Simulation summary

Calculations on monoclinic Bi2Ga2Te3S3 [Pm, #6] (lattice fixed to that of Bi2In2Te3S3) with optB88-vdW yield a theoretical smallest direct gap of 0.399 eV. Calculations on hexagonal Li2NbVS4 [P-6m2, #187] with r2SCAN0 yield a theoretical smallest direct gap of 1.609 eV. Calculations on monoclinic gold trichloride [P21/c, #14] (under 1 GPa pressure) with B1WC yield a theoretical smallest direct gap of 2.431 eV. Calculations on rhombohedral Sc2Se2Te [R3m, #160] with r2SCAN+rVV10 yield a theoretical smallest direct gap of 1.364 eV. Calculations on orthorhombic trifluorobromomethane [Cmc21, #36] (lattice fixed to that of CClF3) with HSE06+D3 yield a theoretical smallest direct gap of 6.741 eV. Calculations on monoclinic C10O10Mn2 [C2/c, #15] with HSE yield a theoretical smallest direct gap of 3.842 eV. Calculations on orthorhombic YInTi2O7 [Imma, #74] with HSEsol yield a theoretical smallest direct gap of 2.981 eV. With HSE, we obtain for Sn3Ge2SiN8 [R3m] a theoretical smallest direct gap of 2.055 eV and a hole mass (harmonic mean over directions) of 0.647 m_e. With MS-PBEl, we obtain for monoclinic Si2HCl5 [P21/c, #14] (uniaxial ε_[001] = +3.6%, ε_⊥ = 0) a theoretical smallest direct gap of 5.539 eV. Calculations on BaMgSi [P63/mmc] with rMS-RPBEl (remark: doubtful: the gap is so narrow that the bands may be crossed or inverted) yield a theoretical smallest direct gap of 0.326 eV. With HSE06@PBE, we obtain for cubic GeHf5N8 [F-43m, #216] a theoretical smallest direct gap of 1.872 eV. Calculations on monoclinic CoTeI [P21/m, #11] with B3LYP yield a theoretical smallest direct gap of 1.903 eV.